Calculated properties

## ScLuAl2O6 [Pmma]
DFT-PBE results
hole mass (harmonic mean over directions): 1.171 m_e

## CsNbWO6 [Imma], +4.5% equibiaxial strain in (100)
DFT (LDA) results
hole mass (harmonic mean over directions): 1.699 m_e

## Cd4S3Se [P-43m], uniaxial [110] strain of +2%
DFT-PBE results
hole mass (harmonic mean over directions): 0.244 m_e
energy relative to the unstrained cell: 1.447 meV/atom
uniaxial stress, positive in tension: 0.924 GPa

## La2NBr3 [Ibam], at 3 GPa
WC results
hole mass (harmonic mean over directions): 0.721 m_e

## PI3 [R-3], at 2 GPa
DFT (LDA) results
hole mass (harmonic mean over directions): 1.087 m_e

## Mo4S7Se [Cm]
DFT-PBEsol results
hole mass (harmonic mean over directions): 0.744 m_e

## Pb4SSe3 [Pmm2]
rev-vdW-DF2 results
remark: doubtful
hole mass (harmonic mean over directions): 0.124 m_e

## AgAu3O2 [R-3m], +1.5% (0001) biaxial strain, out-of-plane dimension fixed
TPSS results
hole mass (harmonic mean over directions): 0.375 m_e
energy relative to the unstrained cell: 2.990 meV/atom
mean in-plane stress, positive in tension: 1.965 GPa

## BaPbTi2O6 [P4/mmm], on the lattice of BaPbZr2O6
PBE+U results
remark: doubtful
hole mass (harmonic mean over directions): 1.659 m_e

## Li4Mg2SiGeO8 [Pm]
DFT-r2SCAN results
remark: doubtful
hole mass (harmonic mean over directions): 3.105 m_e

## ZrPtS2Se2, two-dimensional structure, uniaxially strained by +1.5% along a shortest lattice vector
GFN1-xTB (tight binding) results
hole mass (harmonic mean over directions): 1.501 m_e
energy relative to the unstrained cell: 1.335 meV/atom
uniaxial stress, positive in tension: 0.760 N/m

## H2Mg2SiO5 [Imm2]
SCAN results
hole mass (harmonic mean over directions): 6.641 m_e